Computed values

Si, Zn-vacancy pair (Zn_Si–V_Si), charge -1, spin 1/2, about Cs symmetry, nucleus: Si with 4 Si at 2.35 to 2.36 Å, 8.74 Å from the atom with the most spin, mean of 2 alike
functional: r2SCAN on HSE06 geometries
remark: the isotropic part lacks core polarization
isotropic ²⁹Si hyperfine coupling a: -12.9 MHz
axial ²⁹Si hyperfine coupling b (A∥ = a + 2b): -2.73 MHz

dissociation of adsorbed SiClOC(CH3)(CHC(CH3)(O)) into adsorbed SiOC(CH3)(CHC(CH3)(O)) and an adsorbed Cl atom on the Ni/Si-terminated (111) surface of NiSi
functional: harmonic transition-state theory on rev-vdW-DF2
remark: this method missed its lab check on barriers; the surface itself rearranges
log10 of the backward rate constant in s⁻¹ (300 °C, per site at unit coverages): 3.1

e + COCl2 → O + CCl2+ + 2e (dissociative ionization, gas phase)
functional: B2GP-PLYP-D3(BJ)//ωB97X-D3(BJ)
remark: not checked against measurements
thermochemical threshold energy at 0 K: 16.21 eV

solid Zn2(C6H12NS2)4 (C6H12NS2 has SMILES CCN(C(=S)[S-])C(C)C), crystalline molecular solid, P21/c symmetry, primitive-cell Z = 2
functional: PBE0-D4//rev-vdW-DF2
remark: the same calculation in rev-vdW-DF2 missed its lab check on differences between like compounds; melting and decomposition are ignored; this method overstates metal-organics' vapor pressures, on average over tenfold
log10 of the vapor pressure in Pa (25 °C): -7.1
log10 of the vapor pressure in Pa (175 °C): 1.5
log10 of the vapor pressure in Pa (225 °C): 3.2
log10 of the vapor pressure in Pa (275 °C): 4.6
sublimation temperature at a vapor pressure of 1 Torr: 465 K

TiN(111), with a full layer of O in the places of the next N, after adsorbing 6.5 Cl per nm², removal of one surface atom as TiCl4(g), 0.93 nm^2 surface supercell
functional: r2SCAN+rVV10
remark: not checked against measurements; a rebuilt layer, which a real surface needn't reach; an upper bound
removal energy (at the easiest site found, with any ligands taken from the surface): 1.34 eV

SiO2 (amorphous, ordinary density, from bond switching), one Kr atom
functional: r2SCAN+rVV10
remark: not checked against measurements; the glass is a bond-switching model
solution energy at the lowest site (from the free gas, negative if bound, median over 5 cells): -0.29 eV
solution energy at the lowest site with zero-point energy (from the free gas, negative if bound, median over 5 cells): -0.28 eV

gaseous InH2(NEtMe), name: (ethylmethylamido)dihydridoindium
functional: ωB97X-D3(BJ)
shortest In-H distance (center to ligand): 1.708 Å
longest In-H distance (center to ligand): 1.718 Å
In-N distance: 2.014 Å
H-In-H angle: 127 degrees
smallest H-In-N angle: 111 degrees
largest H-In-N angle: 122 degrees

gas-phase dissociative electron attachment e⁻ + SiMe3Br → SiMe3⁻ + Br
functional: ωB97M-V//ωB97X-D3(BJ)
remark: not checked against measurements
thermochemical threshold energy at 0 K: 3.43 eV

dissociative ionization of gaseous S(NH2)2 to H2NS⁺ + NH2 + 2e⁻ by electron impact
functional: B2GP-PLYP-D3(BJ)//ωB97X-D3(BJ)
remark: not checked against measurements
thermochemical threshold energy at 0 K: 11.15 eV

a-HfO2 slab with 6.7 surface OH per nm², reaction O-H* + Hf(OtBu)4 → O-Hf(OtBu)3* + tBuOH (Hf(OtBu)4 = tetrakis(tert-butoxo)hafnium) at a full inhibitor layer of aniline (bound by aniline + OH* → C6H6N* + H2O; 4.2 per nm²), simulation cell cross-section 1.19 nm²
functional: HSE06-D3(BJ)//r2SCAN+rVV10
remark: not checked against measurements; a surface atom is drawn up, over an unknown barrier; an unconfirmed saddle; one patch of a glass that a learned potential made
transition-state energy (relative to the separated reactants): 1.58 eV
shift of the transition-state energy by the inhibitor (inhibited less uninhibited surface, each at its best site): 3.71 eV

6.25 cat% Sr-doped polar orthorhombic ZrO2 (Pca21) with charge-compensating vacancies on 3.12% of the oxygen sites and dopants sequentially filling neighboring cation layers perpendicular to the c axis, stress-free Zr30Sr2O62 cell, monodomain, 1 = long axis, 3 = polarization direction with fluorite as the nonpolar reference
functional: r2SCAN+rVV10
remark: functionals disagree widely
clamped-ion piezoelectric constant e33: 0.53 C/m²
internal-strain part of the piezoelectric constant e33: -1.83 C/m²

aqueous conversion of [SbCl3(H2O)] (seesaw, singlet) to [SbCl3(H2O)2] (square pyramidal, singlet), water in the balanced reaction taken as liquid
functional: PBE0-D3(BJ)/SMD//B3LYP-D4 with no outer waters
remark: not checked against measurements
standard Gibbs energy change at 25 °C: 8.4 kJ/mol

ZrGa2-type Al2Ti, (111) top surface, in-plane current perpendicular to [10-1], single crystal, fully diffuse surfaces, setting with a < b
functional: r2SCAN + a Boltzmann size-effect model
remark: not checked against measurements; its bulk resistivity comes from a calculation that missed its lab check
square-wire resistivity at 295 K (5 nm wide): 66.0 μΩ cm
square-wire resistivity at 295 K (10 nm wide): 40.8 μΩ cm
square-wire resistivity at 295 K (20 nm wide): 28.2 μΩ cm

self-standing TiO2(100) film of 6 cationic layers derived from the bulk brookite structure, hkl in the 9.2 × 5.4 × 5.1 Å cell setting, O → 2 F substitution at a coverage of 1 per 28 Å² on each surface
functional: r2SCAN on r2SCAN+rVV10 geometries
remark: not checked against measurements
surface energy (mean of both faces, relative to the crystal and free HF and H2O at 0 K): 0.12 J/m2
energy change from the bare film (per O replaced by 2 F, taking up HF and giving off H2O, negative if favorable): -1.795 eV
magnitude of the difference between its faces' vacuum levels: 0.00 eV

β-Si3N4 (space group P63/m), Mg on Si's site next to a vacancy of N, on the N site with 3 Si neighbours at a mean 1.73 Å, net spin 0 μB at charge -1 and 1 μB at charge -2
functional: HISS
mass-weighted displacement ΔQ between the charge states (-1/-2): 2.25 amu^½ Å
largest displacement of an atom between the charge states (-1/-2): 0.24 Å

gas-phase reaction SiCl3OC(CH3)(CHC(CH3)(O)) → CH3CCC(CH3)O + SiCl3OH
functional: ωB97M-V//PBE0-D3(BJ)
remark: this method missed its lab check on main-group barriers
activation enthalpy at 298 K (one step): 312.9 kJ/mol